Calculated properties

A neutral N vacancy (site 3 of 4) in Ga3AlN4 (P3m1) (32-atom cell, from the pure elements) was studied in PET-OMat-S (machine-learned potential), where its E_f equals 4.17 eV.
Within LDA, the diamond-cubic germanium(111) surface (9.8-Å-thick slab passivated with hydrogen) is found to have an E_surf with the bulk solid and H2 molecules as reference states of 0.168 J m⁻².
the C14 zirconium dialuminide(10-10) surface (P6_3/mmc) (4.6 Å thick) was studied in PBE, where its workfunction equals 3.82 eV.
A Co-on-Pd substitution (site 1 of 2) in Ge4Ni4Pd3Si (Fmm2) (1/6 substitution) was studied in r2SCAN, where its a-axis lattice constant equals 7.406 angstrom, its b equals 7.407 angstrom, its c-axis lattice parameter equals 11.82 angstrom, its average distance from the impurity site to the 9 nearest atoms equals 2.632 angstrom and its per-atom volume change ΔV/V0 equals -1.650 %.
Within PBEsol, the AgCa2Zn(010) surface (Amm2) (8.1 Å thick) is found to have a surface formation energy of 0.75 J m⁻².
Within PBEsol, a (001) film of RuPt4 (about 14 Å thick ({110} on the underlying cubic axes), with Au for the outermost Pt) is found to have a theoretical bandgap of 0.00 eV.
A Cu-on-Ag substitution in rock-salt silver chloride (Fm-3m) (1/16 substitution) was studied in LDA, where its a-axis lattice constant equals 5.342 angstrom, its average distance from the impurity site to the 6 nearest atoms equals 2.575 angstrom and its per-atom volume change ΔV/V0 equals -0.654 %.
the α-zirconium monosilicide(010) surface (9.4 Å thick) was studied in PBEsol, where its theoretical bandgap equals 0.00 eV. In the lab, bulk ZrSi (B27, Pnma) shows a band gap of 0 eV (metallic, no gap).
Ag substituting for Cu in YPtCu4 (F-43m) (1 in 16) was studied in LDA, where its a-axis lattice constant equals 6.929 angstrom, its average distance from the impurity site to the 6 nearest atoms equals 2.517 angstrom and its per-atom volume change ΔV/V0 equals 1.885 %.
Within r2SCAN, a Bi-on-Se substitution (next to 2 Sn and 1 Zr) in Se4SnZr (P2/m) (1/16 substitution) is found to have an electronic DOS in a window of about ±0.4 eV centered on the Fermi energy of 0.241 states/eV per atom.
Within HSE06, HZO (HfZrO4) (I-4m2) is found to have a theoretical largest Eg near the Fermi energy of 5.727 eV and a theoretical energy of the lowest unoccupied state relative to the highest occupied state of 5.727 eV.
Within PBE+D4+U, a neutral Cd vacancy in CdZn2Se3 (P3m1) (24-atom cell) (remark: doubtful: the moment doesn't fit the electron count, so bands are partly filled on this k-mesh) is found to have a net spin magnetic moment per cell of 0.774 Bohr magnetons and a largest on-site spin moment of 0.108 Bohr magnetons.